DFT results

H-covered InP(001)-2×2, neutral Se atom on P's site, one H on each dimer, 1.39 nm² cell
functional: rev-vdW-DF2//r²SCAN+rVV10
remark: r2SCAN+rVV10 missed its lab check; includes a rearrangement of the surface
segregation energy from the ninth atomic layer to the top atomic layer (a covered site) (negative if favourable): 0.34 eV